Calculated properties

## monoclinic La$_3$Al$_{15}$Zr$_5$O$_{37}$ (space group Cc, #9)
PBEsol results
remark: doubtful: the cell isn't fully relaxed; without LO-TO splitting
maximum zone-center phonon frequency (no LO-TO splitting): 925 1/cm

## orthorhombic Ga$_6$AlN$_3$As$_4$ (space group Imm2, #44), +3.38% shear, axes [010] and [001]
PBEsol results
E(ε) − E(0): 3.699 meV per atom
shear stress: 2.043 GPa

## monoclinic Ba$_2$BiTaO$_6$ (space group C2/m, #12), biaxially strained by +3% in the (010) plane, cell otherwise fixed
r2SCAN results
remark: doubtful
directional harmonic mean hole mass ⟨1/m$_h$*⟩⁻¹: 0.430 m_e

## cubic Mo$_3$Mg (space group Pm-3n, #223)
HISS results
calculated band gap E$_g$: 0.00 eV